Calculated properties

| compound | space group | system | theory | WF [eV] |
|---|---|---|---|---|
| MnNbTaB<sub>4</sub> | Imm2, #44 | (010) slab, 8.0 Å thick film | DFT (PBEsol) | 4.8 |